Simulation summary

Within r²SCAN, ScSe$_{2}$ (C2/m) (temp. 300 K) is found to have a κ$_{L}$ ∥ a (within one 100 nm grain) of 3.3 W m-1 K-1, a single-grain lattice thermal conductivity κ$_{l}$ (b axis, 100 nm grain) of 2.8 W m-1 K-1 and a lattice thermal conductivity κ$_{L}$ of an individual 100 nm crystallite along the c axis of 3.6 W m-1 K-1.
Within HSE06 with spin–orbit coupling, electrons in Ba$_{2}$MgSeO$_{6}$ (Fm$\bar{3}$m) is found to have a maximum power factor divided by relaxation time at 300 K of 2.4 ×10¹⁰ W/(m K² s), a maximum power factor divided by relaxation time at 600 K of 6.6 ×10¹⁰ W/(m K² s) and a maximum power factor divided by relaxation time at 900 K of 12 ×10¹⁰ W/(m K² s).
Within r²SCAN+rVV10, Hg$_{2}$ZnTe$_{3}$ (Cc) (temp. 300 K) is found to have a phonon frequency below which 50% of the heat is carried of 15 cm-1 and a phonon frequency below which 90% of the heat is carried of 67 cm-1.
Within r²SCAN with spin–orbit coupling, holes in LaMoN$_{3}$ (R3c) (remark: The undoped crystal's own electrons and holes change the coefficient by 10 μV/K or more up to 10¹⁸ per cm³ at 900 K, and the second set's often at heavier doping and lower temperature too. Those values hang on the gap, and on giving electrons and holes the same relaxation time. r2SCAN usually makes a gap too narrow. HSE06 gives these bands a gap of 1.91 eV) is found to have a S (900 K, doping 1e+18 cm⁻³) of 743 μV/K, a S (900 K, doping 1e+19 cm⁻³) of 585 μV/K, a S (900 K, doping 1e+20 cm⁻³) of 388 μV/K and a S (900 K, doping 1e+21 cm⁻³) of 200 μV/K.
Within HSE06 with spin–orbit coupling, electrons in Na$_{3}$LiP$_{2}$O$_{7}$ (C222$_{1}$) is found to have a S (900 K, doping 1e+18 cm⁻³) of -551 μV/K, a S (900 K, doping 1e+19 cm⁻³) of -354 μV/K and a S (900 K, doping 1e+20 cm⁻³) of -170 μV/K.
BiO(NO$_{3}$) (Aem2) was studied in r²SCAN and r²SCAN+rVV10, where its highest infrared-active longitudinal optical mode frequency equals 1641 cm-1.
Within HSE06 with spin–orbit coupling, Ag2MgSiTe4 (I-42m) is found to have an intrinsic S at T = 600 K (DOS scattering model) of -879 μV/K and an intrinsic S at T = 900 K (DOS scattering model) of -543 μV/K.
Within r²SCAN+rVV10, SrLaAsSe (R3m) (at 300 K) is found to have a median mean free path (MFP) of heat-conducting phonons of 42 nm, a median heat-carrier speed of 1.9 km s⁻¹ and a median relaxation time τ of the heat carriers of 21 ps.
CuBO2 (I-42d) was studied in r²SCAN, where its average phonon frequency of the Cu atoms equals 123 cm-1, its average phonon frequency of the B atoms equals 766 cm-1 and its average phonon frequency of the O atoms equals 550 cm-1.
MgCo$_{2}$(PO$_{4}$)$_{2}$ (P2$_{1}$/c) (temp. 600 K) was studied in r²SCAN+U, where its phonon frequency below which 50% of the heat is carried equals 69 cm-1 and its phonon frequency below which 90% of the heat is carried equals 203 cm-1.
Within r²SCAN, Ba$_{2}$AlH$_{7}$ (C2/c) is found to have a 1D u$_{rms}$(Ba) at 298 K of 0.105 Å, a 1D u$_{rms}$(Al) at 298 K of 0.103 Å and a 1D u$_{rms}$(H) at 298 K of 0.169 Å.
Ca$_{2}$V$_{2}$O$_{7}$(O$_{2}$) (C2/c) was studied in r²SCAN and HSE06, where its highest infrared-active longitudinal optical mode frequency equals 1603 cm-1.